Calculated properties

* Li₃Fe₃Te₂O₁₂ [P1]: r2SCAN density 5.05 g/cm³, energy above competing phases 40 meV/atom, cohesive energy 4.45 eV/atom
* Hf2CuAl3 [P63/mmc]: r2SCAN density 8.46 g/cm³, energy above competing phases 5 meV/atom, cohesive energy 5.06 eV/atom, states at Fermi level 0.53 per eV per atom